formula, system, functional, remark, result
Al adatom on free-standing O-doped 1H-MoTe2 monolayer (one upper-face Te replaced by O), adsorbed from below, r²SCAN+rVV10, this method missed its lab check, height above the sheet's mid-plane -3.70 Å
the gas-phase dissociative electron attachment e⁻ + Pt(CO)2(CNMe) → Pt(CO)(CNMe)⁻ + CO, CNMe: methyl isocyanide, B2GP-PLYP-D3(BJ)//ωB97X-D3(BJ), not checked against measurements, thermochemical threshold energy at 0 K 0.33 eV